DFT results

Compound & Space group & System & Theory & Remark & Result \\
\hline
BN & #216 & hydrogen interstitial ($\mathrm{H_{i}}$) & r2SCAN & - & distance from the H atom to its nearest neighbour, N (charge 0) 1.05 Å; distance from the H atom to its nearest neighbour, B (charge -1) 1.29 Å \\
bare Ru(0001) & - & reaction Ru(tmm)(CO)3 → Ru(tmm)(CO)2* + CO* (Ru(tmm)(CO)3 = tricarbonyl(trimethylenemethane)ruthenium) at a full inhibitor layer of ethanol (bound by EtOH → C2H5O* + ½ H2; 5.7 per nm²), less one molecule per cell,, 1.57 nm² cell & r2SCAN+rVV10 & the inhibitors move aside, over an unknown barrier & Bader charge of the reacting C atom at the transition state 0.54 e \\
amorphous HfO$_2$ with an initial OH density of 6.7 × 10¹⁴ cm⁻², after adsorbing 6.7 × 10¹⁴ HF cm⁻² & - & in-plane supercell area: 1.20 nm2 & r2SCAN+rVV10 & a rebuilt layer, which a real surface needn't reach; one patch of a glass that a learned potential made & mean Bader charge (added H bonded to 1 O) 0.64 e; mean H-O bond length (added H bonded to 1 O) 0.981 Å \\
first transition state in the aqueous cleavage of the Si-H bond of Si(SiH3)2(OH)-H (a cluster model of silicon) by HF & - & 3 further explicit waters, etchant at 1 mol/L, associative path; at this point: Si-F forms and 2 H transfers & ωB97M-V/SMD//B3LYP-D4 & - & Si-H Wiberg bond order (bond to the leaving group) 0.91; intrinsic atomic orbital charge on the central Si 0.71 e; intrinsic atomic orbital charge on the leaving H -0.16 e; Si-F Wiberg bond order (forming bond) 0.25 \\
bare TiN(100) & - & MoO2Cl2 adsorbed on a full inhibitor layer of trimethoxy(phenyl)silane (bound by SiPh(OMe)3 → SiC8H11O2* + CH3O*; 1.1 per nm²), 1.78 nm² cell, gas at 10 Pa & transition-state theory on r2SCAN+rVV10 & not checked against measurements; its electronic state is in doubt; with estimated vibrations & log10 of the equilibrium fractional coverage by the intact molecule, ignoring reactions (400 °C) 0.0 \\
H_i in amorphous In$_2$O$_3$ & - & charge state q = +1, hydroxyl with r(O–In) = 2.18, 2.19, 2.29 Å and r(H···O) = 1.64 Å to the next O & r2SCAN & a learned potential made the glass; this method's wavenumbers just missed their lab check & harmonic O-H stretch wavenumber 2956 cm-1; O-H bond length 1.001 Å; Bader charge of H 0.62 e \\
amorphous oxide of Ga and Zn in the atomic ratio 1:2 & - & Ga atom (with a share of the trapped electrons; neighbours O at 1.92, 1.92 and 1.97 Å; nearest metal Zn at 2.57 Å; 1.65 Å from the defect) at an O vacancy (charge 0; the missing O was bonded to 1 Ga and 3 Zn; nearest metals Zn at 1.5 Å, Ga at 1.7 Å, Zn at 2.0 Å, Zn at 3.1 Å and Zn at 3.2 Å) & r2SCAN ΔSCF & not checked against measurements; a learned potential made the glass & core-level Ga 2p binding-energy shift (relative to its element's mean in the defect-free film) -0.47 eV \\
gaseous CaF⁻ & - & singlet, anion of: calcium monofluoride & ωB97X-D3(BJ) & - & Hirshfeld charge on the Ca atom -0.48 e; Hirshfeld charge on the F atom -0.52 e \\
amorphous In-Ga-Zn oxide (In:Ga:Zn = 3:1:2) & - & Zn atom (neighbours O at 1.88, 1.98 and 2.04 Å; nearest metal In at 2.95 Å; 2.06 Å from the defect) at an O vacancy (charge +1; the missing O was bonded to 1 In, 1 Ga and 2 Zn; nearest metals Ga at 2.0 Å, Zn at 2.1 Å, Zn at 2.3 Å, In at 2.6 Å and Ga at 3.3 Å) & r2SCAN & not checked against measurements; a learned potential made the glass; the isotropic part lacks core polarization; this form is never the stable one in HSE06 & isotropic ⁶⁷Zn hyperfine coupling 176 MHz; principal ⁶⁷Zn hyperfine value (smallest in size) 168 MHz; principal ⁶⁷Zn hyperfine value (middle in size) 170 MHz; principal ⁶⁷Zn hyperfine value (largest in size) 189 MHz \\
gas-phase reaction TiCp(NMe2)3 + H2O → TiCp(NMe2)2(OH) + HNMe2 & - & - & PBE0-D3(BJ) & not checked against measurements; the barrier from the reactants' complex may be much higher & activation enthalpy at 298 K (one step, from separated reactants) 21.9 kJ/mol; activation entropy at 298 K and 1 bar (one step, from separated reactants) -180 J/(mol K) \\
SiO$_2$(101) (α-cristobalite, single SiOH: 4.9 nm⁻²) & - & Sn atom (bonded to 4 F, and to 2 O of the surface) of intact adsorbed SnF4, surface coverage 0.61 nm⁻² & HSE06 ΔSCF on r2SCAN+rVV10 geometries & not checked against measurements & core-level Sn 3d5/2 binding-energy shift (relative to Sn bonded to 4 F in gaseous SnF4) -2.17 eV \\
rhodium deposition via RhH(CO)$_4$(g) + 2 O$_2$(g) → Rh(s) + 4 CO$_2$(g) + 1/2 H$_2$(g) & - & - & r2SCAN+rVV10//rev-vdW-DF2 & this method missed its lab check, putting depositions too far uphill & electronic reaction energy -10.47 eV; reaction free energy with each gas at 1 bar (200 °C) -10.81 eV; reaction free energy with each gas at 1 bar (300 °C) -10.90 eV; reaction free energy with each gas at 1 bar (400 °C) -10.99 eV \\
B1 MgO & - & copper interstitial ($\mathrm{Cu_{i}}$), [defect] = 1×10²⁰ cm⁻³, q = +1, ignoring scattering from mobile carriers & r2SCAN + T-matrix and Boltzmann transport & this method missed its lab check on dopants that give free carriers; the defect's scattering is probably a little low; may not be converged in the phonon mesh; rough, as an atom is too loosely held to be harmonic & reduction of the lattice thermal conductivity at 300 K 38 %; added thermal resistivity at 300 K 11 m K/kW \\
aqueous conversion of [VO(C2HO4)(OH)(H2O)2]⁺ (octahedral, singlet, ligand bound by 2 carboxyl O, protonated at carboxyl O) to [VO2(C2H2O4)(H2O)3]⁺ (octahedral, singlet, ligand bound by 1 carboxyl O, protonated at carboxyl O ×2) & - & balanced by liquid water; ligand, in any protonation state: oxalate & ωB97M-V/SMD//B3LYP-D4 with 12 explicit outer waters and a learned potential's vibrations & not checked against measurements; unsure by about 10 kJ/mol; a species often fell apart among outer waters & standard Gibbs energy change at 25 °C 1.0 kJ/mol \\
surface decomposition of SiFI2* to SiI2* + F* on the Si termination of Mo3Si(110) & - & - & optB88-vdW//rev-vdW-DF2 & not checked against measurements & reaction energy (each species adsorbed separately) 0.38 eV \\
amorphous InGaZnO4 (cooled at 270 K/ps) & - & Zn atom (bonded to 4 O at 1.89 to 2.14 Å), defect-free, quenched sample 2 & r2SCAN & such values missed their lab check; a learned potential made the glass & quadrupole coupling C_Q of ⁶⁷Zn 25.8 MHz; field-gradient asymmetry η 0.44 \\